Q: What does r²SCAN+rVV10 give for the band of the rock of CH3 bonded to N (the 3rd highest in wavenumber of 3 such; 3 modes per cell) at the reacting site after the step O-Mo(NMe2)3* → O-MoH(NMe2)2* + MeN=CH2 (earlier: Mo(NMe2)4 binds at O-H and loses NMe2 as HNMe2) on hydroxylated α-cristobalite SiO₂(101) (single silanols, 4.9 OH/nm²) (1.6 nm² supercell) (remark: such values missed their lab check in r2SCAN+rVV10; the product may have lower forms)?
A: The intensity-weighted band centre (harmonic) is 1066 cm^-1 and the harmonic vibrational frequency upon H-to-D isotopic substitution is 823 cm^-1.